DFT results

Formula & Symmetry & Case & Functional & Result & expt. \\
\hline
BeS$_3$ & P$\bar{4}$2$_1$m, no. 113 & - & HSE06@PBE & calculated smallest valence-to-conduction band gap at the same k-point 2.910 eV & - \\
ilmenite-type SnMgO$_3$ & - & - & PBE+D3(BJ) & elastic constant C$_{33}$ 215.4 GPa; elastic constant C$_{44}$ 69.27 GPa; Poisson's ratio (Voigt–Reuss–Hill average) 0.267; v$_L$ (polycrystal) 6.676 km s⁻¹; transverse elastic wave velocity in the polycrystal 3.763 km s⁻¹; elastic-constant Debye temperature T$_D$ 548.4 K & - \\
half-Heusler CoMnSb & - & - & GGA-PBEsol & E$_{form}$ 0.36 eV per atom & - \\
Ge3SO6 & P21/m & - & rev-vdW-DF2 & volume per atom 14.0 Å³ per atom & - \\
Al$_2$GaEu$_3$Si$_3$ & P6$_3$/mmc, no. 194 & - & PBE+U & maximum site-projected spin moment 6.730 μB & - \\
Bi$_2$Sn$_6$AuPt & C2, no. 5 & - & r2SCAN+rVV10 & DOS near E$_F$ (about ±0.2 eV) 0.388 states/eV per atom & - \\
Ir$_2$Mn$_5$Mg & Amm2, no. 38 & - & MACE-MPA-0 (machine-learned potential) & B$_0$ 90 GPa & - \\
LiNiO2 & Imma & - & GGA-PBEsol & net magnetic moment μ 0.06 μB per atom & - \\
Si3Ge5 & Cm & - & r²SCAN & calculated bandgap energy 0.45 eV & - \\
ordered ZnS$_{0.25}$Se$_{0.75}$ & Cm, no. 8 & - & Stillinger-Weber (force field) & volume per atom 22.1 Å³ per atom & - \\
ordered InAs$_{0.25}$Sb$_{0.75}$ & P$\bar{4}$m2, no. 115 & - & GGA-PBEsol & a 4.537 angstrom; length of lattice vector c 12.82 angstrom; density 5.662 g/cm³; mean nearest-neighbour (NN) spacing 2.763 angstrom & - \\
rock-salt LiCl & Fm$\bar{3}$m, no. 225 & +2% (001) biaxial strain, out-of-plane dimension fixed & GGA-PBEsol & mean nearest-neighbour (NN) spacing 2.532 angstrom; smallest first-neighbour distance of chlorine 2.532 angstrom; longest center-to-vertex distance in the Cl coordination polyhedron 2.583 angstrom & - \\
AlCoMoTi & Pmmm, no. 47 & - & PET-OMat-S (machine-learned potential) & G$_{Hill}$ 57.42 GPa; Young's modulus (Voigt–Reuss–Hill average) 154.2 GPa; Poisson's ratio (Voigt–Reuss–Hill average) 0.342; v$_L$ (polycrystal) 5.942 km s⁻¹; transverse elastic wave velocity in the polycrystal 2.909 km s⁻¹; elastic-constant Debye temperature T$_D$ 403.1 K & - \\
MoNb$_2$CN$_2$ & P-6m2 & - & r²SCAN & E$_{form}$ -0.79 eV per atom & - \\
Al$_2$CdO$_4$ & Fd$\bar{3}$m, no. 227 & with the lattice vectors of ZnAl$_2$O$_4$ & GGA-PBE & B$_0$ 269 GPa & - \\
ordered PbS$_{0.75}$Se$_{0.25}$ & R$\bar{3}$m, no. 166 & ε_[0001] = -2.4%, uniaxial & DFT-LDA & E$_{strain}$ 2.403 meV per atom; uniaxial stress (+ tensile, − compressive) -1.299 GPa & - \\
ordered In$_{0.5}$Ga$_{1.5}$O$_3$ & R3, no. 146 & +2.4% [0001] uniaxial strain, lateral dimensions fixed & PET-OMAD-S (machine-learned potential) & lowest zone-center optical phonon frequency (negative if imaginary) 128.4 cm-1 & - \\
HgPb$_2$I$_6$ & P3m1, no. 156 & - & PBEsol+D3 & E$_{form}$ -1.09 eV per atom & - \\
CoBaF$_4$ & Cmc2$_1$, no. 36 & - & PBE+U & E$_{form}$ -3.29 eV per atom & - \\
W$_3$Ti & P2/m, no. 10 & ε_[001] = -0.75%, uniaxial & DFT-LDA & DOS near E$_F$ (about ±0.2 eV) 0.832 states/eV per atom; E$_{strain}$ 0.750 meV per atom; uniaxial stress (+ tensile, − compressive) -2.057 GPa & - \\
Y2ScInN4 & R3m & - & GGA-PBE & E$_{form}$ -1.23 eV per atom & - \\
MoHfN$_2$ & P$\bar{3}$m1, no. 164 & - & GGA-PBE & volume per atom 11.0 Å³ per atom & - \\
ordered AlAs$_{0.5}$Sb$_{0.5}$ & R3m, no. 160 & - & PBE+D3(BJ) & effective mass of electrons 0.11 mₑ & - \\
GaLaSrO$_4$ & I4mm, no. 107 & (100) plane strained biaxially by -1.5% & GGA-PBEsol & lowest zone-center optical phonon frequency (negative if imaginary) 96.06 cm-1; relative permittivity ε$_r$ (electronic contribution, averaged over directions) 4.482 & unstrained GaLaSrO4 (tetragonal, I4/mmm): electronic permittivity 4.02 (along c, infrared reflectance) \\